First-principles data

Calculations on a sheet of ZnSnO3 (R3m) (1 layer) with optPBE-vdW yield a cleavage energy of 0.45 J/m2.